Calculations on AlAsSiSe (P3m1) with SCAN+rVV10 yield an E_form of -0.45 eV atom⁻¹.
With LDA, we obtain for KS8 (I-4m2) (remark: doubtful: it includes the strain energy of another functional's geometry) an E_form of -0.22 eV atom⁻¹.
Calculations on Mn8CN (Fm-3m) with r²SCAN yield an E_form of -0.06 eV atom⁻¹.
With LDA, we obtain for ZrWPtS6 (P3m1) (remark: doubtful: it includes the strain energy of another functional's geometry) an E_form of -0.92 eV atom⁻¹.
In experiments on TiB2 (P6/mmm), the formation enthalpy is -72 kcal/mol (298 K). With RPA@r2SCAN, we obtain for AlB2-type TiB2 an E_form of -1.05 eV atom⁻¹.
With rMS-RPBEl, we obtain for CoCuSn4 (P4/mmm) an E_form of -0.06 eV atom⁻¹.
Calculations on WSe3 (Im-3) with optB88-vdW (remark: doubtful: it includes the strain energy of another functional's geometry) yield an E_form of -0.17 eV atom⁻¹.
With r²SCAN, we obtain for CsAgSiF6 (P312) an E_form of -2.92 eV atom⁻¹.
Calculations on CoSnCl6 (R-3) with HSE06 (remark: doubtful: it includes the strain energy of another functional's geometry) yield an E_form of -0.98 eV atom⁻¹.
Calculations on Sn5Pb4Si3 (P3m1) with LDA yield an E_form of 0.29 eV atom⁻¹.
Calculations on InGa2AlSb4 (Pmm2) with PET-MAD-S 1.6 (machine-learned potential) yield an E_form of -0.23 eV atom⁻¹.
With HSE06, we obtain for PtAg2In (I-4m2) an E_form of -0.26 eV atom⁻¹.